DFT-r2SCAN run on O_i point defect near the interface of a-HfO2 on a-InGaZnO4, 1.1 Å into the amorphous InGaZnO4 layer from interface #1, charge-+2 geometry bonded to 1 Hf + 1 O + 1 Zn, charge--2 geometry bonded to 2 In + 1 Zn (remark: one site in one model; a metastable level in HSE06; the glass itself may hold the carrier; includes a wider rearrangement of the stack; the defect moves or rebonds away from this site; the same calculation in HSE06 missed its lab check) finished: transition level above valence band of amorphous InGaZnO4 (+1/0) = 0.31 eV
HISS run on single oxygen vacancy flanked by 2 N that substitute for 2 O, near the interface of amorphous Al2O3 on amorphous InGaZnO4, 0.6 angstroms inside the Al2O3 (amorphous) from interface 1 (remark: one site in one model; one charge is only metastable; involves a charge at which two N have bonded as N2 or its anion; the defect moves or rebonds away from this site; includes a wider rearrangement of the stack; an unsure charge correction; the same calculation in HSE06 missed its lab check) finished: transition level above valence band of amorphous InGaZnO4 (+6/+5) = 4.96 eV